Formula; Symmetry; Case; Theory; Remark; Result
L12 Rh3Nb; -; -; LDA (VWN); doubtful: the average over energy may be far from the value at the Fermi level itself, and can even change the other way; density of states within about 0.4 eV of the Fermi level 0.633 states/eV per atom
Al2HfSr3O9; P-3m1; neutral V_Sr (site 2 of 2), 45 atoms/cell; HSE; -; density of states within about 0.4 eV of the Fermi level 0.455 states/eV per atom
NiAs-type ScTe; P63/mmc; Nb substituting for Sc, 1 in 24; WC; -; density of states within about 0.4 eV of the Fermi level 0.820 states/eV per atom
CuCN2 (copper(II) cyanamide); Cmcm; (100) slab, 7.4 Å thick; r²SCAN; -; density of states within about 0.4 eV of the Fermi level 0.422 states/eV per atom
Au4Cu4Ge; I4/mmm; In substituting for Au, 1 in 12; GGA-PBEsol; -; density of states within about 0.4 eV of the Fermi level 0.311 states/eV per atom
MgCu4Zn3; P4/mmm; neutral Zn vacancy (site 2 of 3), 32-atom cell; r²SCAN; -; density of states within about 0.4 eV of the Fermi level 0.258 states/eV per atom
TaSe2; P-6m2; Ga substituting for Ta (site 1 of 3), 6.25% Ga; rVV10; -; density of states within about 0.4 eV of the Fermi level 0.665 states/eV per atom
Li8IrO6; R-3; -; OFR2; -; "density of states within about 0.4 eV of the Fermi level 0.329 states/eV per atom; spin polarisation near the Fermi level -44.36 %; largest spin moment on one atom 0.598 μB"
GaZn3Y3La; R3m; -; GGA-PBEsol; -; "density of states within about 0.4 eV of the Fermi level 0.851 states/eV per atom; shear modulus (Hill average) 32.03 GPa; Young's modulus (Hill average) 82.14 GPa; highest zone-centre vibration of the computed cell 156.0 cm⁻¹; energy of mixing from La4Zn3Ga and Y4Zn3Ga in the R-3m structure 18.41 meV/atom; Poisson's ratio (Hill average) 0.282"
CoV7; Im-3m; Mo_V (next to 8 V), site fraction 1/28; optB88-vdW; -; density of states within about 0.4 eV of the Fermi level 1.292 states/eV per atom
NiLaCa2Ba; P4/mmm; -; GGA-PBEsol; -; density of states within about 0.4 eV of the Fermi level 0.987 states/eV per atom
Ti4O5; I4/m; Cd_Ti, site fraction 1/16; HSE; doubtful: the cell isn't fully relaxed; density of states within about 0.4 eV of the Fermi level 0.174 states/eV per atom
Sn3Rh5; Cmmm; Ga_Sn (8-fold site), site fraction 1/12; GGA-PBEsol; -; density of states within about 0.4 eV of the Fermi level 0.583 states/eV per atom
MoV2TiSi2; Pm; -; DFT-LDA; -; density of states within about 0.4 eV of the Fermi level 0.748 states/eV per atom
CaCu8As4; I4/m; neutral Cu vacancy (11-fold site), 26-atom cell; r²SCAN; -; density of states within about 0.4 eV of the Fermi level 0.342 states/eV per atom
CuAl2-type NiTa2; -; -; HSE; -; "density of states within about 0.4 eV of the Fermi level 0.664 states/eV per atom; shear modulus (Hill average) 96.95 GPa; Young's modulus (Hill average) 255.4 GPa; elastic constant C11 351.2 GPa; elastic constant C12 212.8 GPa; elastic constant C13 136.2 GPa"
SrBa4B3N6; Im-3m; K_Ba, site fraction 1/8; GGA-PBEsol; -; density of states within about 0.4 eV of the Fermi level 0.359 states/eV per atom
NbS; P3m1; Co substituting for Nb, 1 in 18; r²SCAN; -; density of states within about 0.4 eV of the Fermi level 0.522 states/eV per atom
CuAu8Ge2; C2/m; -; GGA-PBEsol; -; density of states within about 0.4 eV of the Fermi level 0.301 states/eV per atom
Hf5Te4; I4/m; -; AM05; -; density of states within about 0.4 eV of the Fermi level 0.575 states/eV per atom
Ga2Fe2YC; P4/mmm; neutral V_C, 24 atoms/cell; r²SCAN; doubtful: the cells may be in different spin or electronic states, so their differences needn't come from the stated change; "density of states within about 0.4 eV of the Fermi level 0.495 states/eV per atom; net spin moment of the cell 16.33 μB"
RhPt2CuAl8; P422; -; r²SCAN; -; density of states within about 0.4 eV of the Fermi level 0.387 states/eV per atom
Sn7Au2Ni4; C2/m; -; WC; -; density of states within about 0.4 eV of the Fermi level 0.389 states/eV per atom
Zn8PdZr3; Cm; neutral V_Zr (next to 3 Pd, 12 Zn and 1 Zr), 36 atoms/cell; r²SCAN+SOC; -; density of states within about 0.4 eV of the Fermi level 0.575 states/eV per atom
V2Ta2CN3; P3m1; neutral H_i, 32 atoms/cell; r²SCAN; -; density of states within about 0.4 eV of the Fermi level 0.577 states/eV per atom
TaNb2TiC4; P4/mmm; Zr_Ta, site fraction 1/4; r²SCAN+SOC; -; density of states within about 0.4 eV of the Fermi level 0.330 states/eV per atom
SnRuMnTi; F-43m; Ni_Mn, site fraction 1/8; GGA-PBEsol; -; "density of states within about 0.4 eV of the Fermi level 0.741 states/eV per atom; spin polarisation near the Fermi level -42.17 %; net spin moment of the cell 4.974 μB; largest spin moment on one atom 2.499 μB"
W3Zr3C5; Cm; Hf_Zr (site 1 of 2), 11.1% Hf doping; optB88-vdW; -; density of states within about 0.4 eV of the Fermi level 0.372 states/eV per atom
Nb3CaO8; P1; Zr_Nb (site 3 of 3), site fraction 1/9; r²SCAN; -; density of states within about 0.4 eV of the Fermi level 0.217 states/eV per atom
Ni2HfSi2; I4/mmm; -; EV93; -; density of states within about 0.4 eV of the Fermi level 0.553 states/eV per atom
Mg2RuPt9; P4/mmm; neutral B interstitial, 24-atom cell; SCAN; -; density of states within about 0.4 eV of the Fermi level 0.813 states/eV per atom
Ag3Sr7; P63mc; Au_Ag, site fraction 1/12; r²SCAN+SOC; -; density of states within about 0.4 eV of the Fermi level 0.830 states/eV per atom